When a Zn atom (bonded to 5 O at 1.97 to 2.19 Å) in amorphous InGaZnO_x (In/Ga/Zn molar ratio 2/2/1) (defect-free, quenched sample 6) is calculated with HSE06 on r2SCAN geometries (remark: such values missed their lab check; a learned potential made the glass), the quadrupole coupling C_Q of ⁶⁷Zn is -9.9 MHz.